Simulation summary

## interstitially incorporated O$_2$ molecule in amorphous indium-gallium oxide (In:Ga molar ratio of 1:2), Fermi energy at the conduction band edge, relative to gaseous O$_2$
HSE06 (relaxed in HSE06) results
remark: a learned potential made the glass; not checked against measurements, and a related check on crystals missed; without dispersion
standard deviation over sites beside voids of the formation energy (charge 0): 0.34 eV
standard deviation over sites beside voids of the formation energy (charge -1): 0.23 eV
standard deviation over sites beside voids of the formation energy (charge -2): 0.31 eV

## molecular N$_2$ interstitial defect in a-InGaZnO$_4$ cooled at a rate of 270 K ps⁻¹, Fermi energy at the conduction band edge, relative to gaseous N$_2$
DD-PBE0 results
remark: a learned potential made the glass; not checked against measurements; without dispersion
standard deviation over sites beside voids of the formation energy (charge 0): 0.34 eV